r2SCANh run on SnGe2N4 (space group #74) finished: theoretical smallest direct gap = 1.898 eV
PBEsol+DMFT run on Fe2BiSbO8 (space group #71) finished: maximum long-time d-shell magnetic moment in the paramagnetic phase = 4.699 Bohr magnetons, largest instantaneous d-shell magnetic moment = 4.728 Bohr magnetons